HSE06 hybrid DFT run on PbS3 (P21/m) finished: calculated VBM–CBM gap = 0.6 eV
r2SCAN+U run on Rb4Mg3VF12 (No. 229) finished: energy above the convex hull = 1 meV per atom, ρ = 4.21 g cm⁻³
r2SCAN meta-GGA run on YPd4P2 (No. 62) finished: ⟨V_Bader⟩(Y) = 14.8 Å^3, ⟨V_Bader⟩(Pd) = 17.2 Å^3, ⟨V_Bader⟩(P) = 15.5 Å^3
r2SCAN+rVV10 run on Sr2GaGeSe5 (No. 36) finished: plasma frequency = 1.85 eV, Fermi velocity vF (rms) = 3.10 ×10⁵ m/s, ρ·λ = 48.9 ×10⁻¹⁶ Ω m², smallest principal plasma frequency = 0.53 eV, largest principal plasma frequency = 2.38 eV, ρλ product along the best axis = 29.9 ×10⁻¹⁶ Ω m²
r2SCAN meta-GGA run on Li2EuGe (Pmmn) finished: nearest-neighbour Li–Li distance = 2.65 angstrom, first-neighbor distance r(Li–Ge) = 2.69 angstrom, first-neighbor distance r(Eu–Ge) = 3.18 angstrom
r2SCAN+U run on EuCu3Fe4O12 (Im-3) finished: first-neighbor distance r(Cu–O) = 1.86 angstrom, first-neighbor distance r(Fe–O) = 2.00 angstrom, first-neighbor distance r(Eu–O) = 2.60 angstrom
HSE06 hybrid DFT run on FrVOCl4 (C2) finished: calculated smallest direct gap = 2.53 eV, calculated electronic band gap Eg with SOC included = 2.52 eV
r2SCAN meta-GGA run on ScCoSi2 (No. 63) finished: number of electrons in occupied 3d states per Sc atom = 2.1, centroid of the occupied Sc 3d PDOS (EF = 0) = -2.99 eV, number of electrons in occupied 3d states per Co atom = 8.1, centroid of the occupied Co 3d PDOS (EF = 0) = -2.53 eV, number of electrons in occupied 3p states per Si atom = 3.0, centroid of the occupied Si 3p PDOS (EF = 0) = -4.64 eV
r2SCAN+rVV10 shifted to the HSE06 gap run on (NH4)4(CO3)(HCO3)2·H2O (No. 42) finished: direct-transition absorption onset at α = 1 × 10⁴ cm⁻¹ = 7.59 eV, calculated E_onset − Eg = 0.88 eV, direct-transition absorption onset at α = 10 × 10⁴ cm⁻¹ = 8.38 eV, direct contribution to the absorption coefficient at 589 nm = 0.00 per μm, photovoltaic efficiency limit of a 0.5 μm film from direct optical transitions = 0.0 %
r2SCAN meta-GGA run on InGaS3 (P61) finished: bulk modulus divided by modulus of rigidity = 1.71, longitudinal acoustic velocity = 3.83 km s⁻¹, transverse wave speed cT = 2.20 km s⁻¹, mean acoustic wave velocity = 2.44 km s⁻¹, TD = 252 K, amorphous limit of the lattice thermal conductivity = 0.55 W m⁻¹ K⁻¹
r2SCAN meta-GGA run on PdPt2AgB (No. 123) finished: free-carrier plasma energy without interband screening = 2.47 eV, ħω of the lowest plasmon = 13.60 eV, −ε′/ε″ (633 nm) = 0.46, αs (opaque sample) = 38 %, visible transmittance T_vis at a film thickness of 10 nm = 22 %, spectral width of the hyperbolic regime = 0.00 eV
r2SCAN meta-GGA run on Ca6As2ON (No. 123) finished: free-carrier plasma energy without interband screening = 2.71 eV, smallest eigenvalue of the unscreened plasma frequency tensor = 2.43 eV, ħω of the lowest plasmon = 9.34 eV, αs (opaque sample) = 71 %, visible transmittance T_vis at a film thickness of 10 nm = 88 %, spectral width of the hyperbolic regime = 0.00 eV
r2SCAN meta-GGA run on Mg6Pt2Ag (No. 164) finished: number of electrons in occupied 5d states per Pt atom = 9.5, centroid of the occupied Pt 5d PDOS (EF = 0) = -3.26 eV, number of electrons in occupied 4d states per Ag atom = 9.9, centroid of the occupied Ag 4d PDOS (EF = 0) = -5.66 eV
HSE06 hybrid DFT run on Ba4SrSn5O15 (No. 166) finished: calculated electronic band gap Eg with SOC included = 2.62 eV
r2SCAN meta-GGA run on Co2VSe4 (No. 12) finished: principal EFG component Vzz at the Co site = 1.89 ×10²¹ V/m², asymmetry parameter η of the Co EFG tensor = 0.59, abs(CQ) for Co = 19.2 MHz, maximum cobalt nuclear quadrupole resonance (NQR) frequency = 3.97 MHz, principal EFG component Vzz at the V site = 2.46 ×10²¹ V/m², asymmetry parameter η of the V EFG tensor = 0.47
r2SCAN meta-GGA run on Eu3WO6Cl3 (No. 176) finished: mean atoms-in-molecules (AIM) charge on Eu = 2.11 e, mean atoms-in-molecules (AIM) charge on W = 3.07 e, mean atoms-in-molecules (AIM) charge on O = -1.20 e, mean atoms-in-molecules (AIM) charge on Cl = -0.73 e